{"formula": "N on C's site near the interface of SiO2 on the polar faces of 4H-SiC", "case": "3.9 Å into the 4H-SiC from interface 1, the Si face, (0001), of 4H-SiC against SiO2", "xc": "TASK", "remark": "one site in one model; a metastable level in HSE06; the same calculation in HSE06 missed its lab check", "thermodynamic charge-state transition energy (0/-1) measured from the valence band top of 4H-SiC [eV]": 2.61}